Relaxed structures from a DFT study of the reaction Si3H8* → SiH3SiH2* + SiH3* on Si-terminated Mo3Si(110) precovered with 3.7 N(CH3)2 per nm²

They can include metastable forms and reference structures, such as a clean host or a free molecule. Learned potentials proposed many of the starting structures, and made any amorphous part.

A slab (C10H30Mo48N5Si24), relaxed in rev-vdW-DF2 with the first 32 atoms held:
117
Lattice="11.9807 0 0 -3.9936 11.2955 0 0 0 25" pbc="T T F"
Si 5.99 0 6
Si 9.984 1.412 6
Si 1.997 2.824 6
Si 5.99 4.236 6
Si -1.997 5.648 6
Si 1.997 7.06 6
Si 5.99 8.472 6
Si -1.997 9.884 6
Mo 0.499 0.706 6.865
Mo 3.494 0.706 6.865
Mo -0.499 3.53 6.865
Mo 8.486 3.53 6.865
Mo 4.493 6.354 6.865
Mo 7.488 6.354 6.865
Mo 0.499 9.178 6.865
Mo 3.494 9.178 6.865
Mo 7.987 0.706 7.729
Mo 5.99 2.118 7.729
Mo 3.994 3.53 7.729
Mo 1.997 4.942 7.729
Mo 0 6.354 7.729
Mo -1.997 7.766 7.729
Mo 7.987 9.178 7.729
Mo 5.99 10.589 7.729
Mo 1.498 2.118 8.594
Mo 10.483 2.118 8.594
Mo 6.489 4.942 8.594
Mo 9.485 4.942 8.594
Mo 2.496 7.766 8.594
Mo 5.491 7.766 8.594
Mo -1.498 10.589 8.594
Mo 1.498 10.589 8.594
Si -0.001 0.01 9.442
Si 3.981 1.395 9.434
Si 7.993 2.84 9.434
Si 4.007 5.66 9.437
Si 7.979 7.051 9.439
Si 0.009 8.474 9.442
Si 3.986 9.885 9.45
Si 0.005 4.228 9.451
Mo 9.434 0.657 10.336
Mo 6.539 0.795 10.308
Mo 5.424 3.441 10.31
Mo 2.561 3.61 10.309
Mo 1.464 6.288 10.337
Mo -1.46 6.41 10.322
Mo -2.54 9.12 10.315
Mo 6.524 9.233 10.321
Mo 2.004 0.703 11.147
Mo 7.992 4.931 11.138
Mo 5.98 6.358 11.148
Mo -0.007 10.594 11.148
Mo -0.009 2.124 11.158
Mo 9.984 3.535 11.157
Mo 3.994 7.763 11.161
Mo 2.005 9.173 11.151
Mo 8.446 7.711 12.005
Mo -0.476 7.816 12.011
Mo 4.478 10.544 12.046
Mo 7.523 10.634 12.007
Mo 4.448 2.05 12.11
Mo 7.537 2.166 12.074
Mo 0.464 4.914 12.053
Mo 3.532 5.007 12.082
Si 6.041 0.056 12.678
Si 2.047 2.894 12.675
Si 5.951 4.166 12.657
Si -1.976 5.681 12.836
Si 1.968 7.057 12.843
Si 6.031 8.486 12.839
Si -2.053 9.816 12.85
Si 9.999 1.378 12.854
H 3.51 8.937 14.447
H -0.081 2.834 14.461
H 8.693 3.633 14.459
N 9.591 5.531 14.545
H 5.348 6.176 14.469
N -1.767 10.229 14.543
N 10.212 1.588 14.6
N 2.112 7.365 14.575
N 6.155 8.117 14.565
H 0.574 0.221 14.668
H -0.023 9.071 14.674
H 7.576 4.935 14.914
H 2.131 0.999 15.047
C 8.616 4.572 15.026
H 6.951 10.014 14.988
H 8.649 0.259 15.077
H 0.973 5.671 15.088
H -1.372 7.293 15.059
C 2.74 8.55 15.132
H 0.217 10.799 15.051
C 1.549 0.055 15.151
C -0.793 2.468 15.215
C 5.679 6.912 15.215
C -0.492 9.944 15.156
H 2.015 9.365 15.316
C -2.103 6.597 15.49
C 6.628 9.105 15.515
C 9.302 0.997 15.567
C 1.509 6.5 15.575
H 10.716 3.347 15.688
H 8.973 7.182 15.744
H 6.478 6.461 15.831
H 4.831 7.124 15.891
H 8.655 1.762 16.041
H -0.23 1.931 16.002
H 8.787 4.36 16.096
H 3.217 8.312 16.099
H 7.486 8.721 16.099
H 2.281 6.07 16.243
H 0.789 7.055 16.206
H 5.829 9.38 16.232
H -0.612 9.734 16.237
H -2.609 11.168 16.231
H 9.867 0.495 16.373
H -1.69 6.181 16.429
